Calculated properties

According to HSE06, InHf$_3$ [No. 69] (remark: doubtful: the average over energy may be far from the value at the Fermi level itself, and can even change the other way) has a density of electronic states g(E) within roughly 0.4 eV on either side of the Fermi level of 0.607 states/eV per atom.
At the vdW-DF level, Co$_3$TiSc$_2$ [No. 10] shows a density of electronic states g(E) within roughly 0.4 eV on either side of the Fermi level of 0.657 states/eV per atom, a spin polarization around the Fermi energy of 13.99 % and a largest single-site spin moment (m$_{max}$) of 0.544 μB.
At the r2SCAN+rVV10 level, CuNi5B6 (copper nickel boride) [Cm] shows a density of electronic states g(E) within roughly 0.4 eV on either side of the Fermi level of 0.241 states/eV per atom.
According to r2SCAN+rVV10+SOC, Al$_4$In$_2$N$_3$As$_3$ [No. 156] (on the lattice of Ga2Al4N3As3) has a density of electronic states g(E) within roughly 0.4 eV on either side of the Fermi level of 0.072 states/eV per atom.
At the HSE06 level, Hg$_2$Sr [No. 65] (remark: doubtful: the cell's symmetry or starting geometry may have kept it from a lower structure) shows a density of electronic states g(E) within roughly 0.4 eV on either side of the Fermi level of 0.521 states/eV per atom.
According to TPSS, SnSi7C2Ge6 [Imm2] has a density of electronic states g(E) within roughly 0.4 eV on either side of the Fermi level of 0.188 states/eV per atom.
According to r2SCAN, Ir$_5$Fe [No. 65] (+2.4% uniaxial strain along [100]) has a density of electronic states g(E) within roughly 0.4 eV on either side of the Fermi level of 0.901 states/eV per atom, a max. Γ phonon freq. (computed cell) of 219.1 cm⁻¹, a largest single-site spin moment (m$_{max}$) of 3.260 μB, a strain energy of 8.993 meV atom⁻¹ and a σ (uniaxial, tension positive) of 8.656 GPa.
According to PBEsol+SOC, V$_4$HfSe$_{10}$ [No. 164] has a density of electronic states g(E) within roughly 0.4 eV on either side of the Fermi level of 0.678 states/eV per atom, a largest single-site spin moment (m$_{max}$) of 1.101 μB and a maximum absolute m$_{orb}$ over all atomic sites of 0.011 μB.
According to TM, Cu3Au-type Ir$_3$Ti has a density of electronic states g(E) within roughly 0.4 eV on either side of the Fermi level of 0.693 states/eV per atom.
At the LDA level, BaAlAs2O8 [P-3m1] shows a density of electronic states g(E) within roughly 0.4 eV on either side of the Fermi level of 0.554 states/eV per atom.
According to PBEsol, Ga$_2$SbS [No. 12] has a density of electronic states g(E) within roughly 0.4 eV on either side of the Fermi level of 0.393 states/eV per atom and a max. Γ phonon freq. (computed cell) of 195.6 cm⁻¹.
At the rVV10 level, HfZrTiTe6 [R3] shows a density of electronic states g(E) within roughly 0.4 eV on either side of the Fermi level of 0.486 states/eV per atom and a max. Γ phonon freq. (computed cell) of 211.1 cm⁻¹.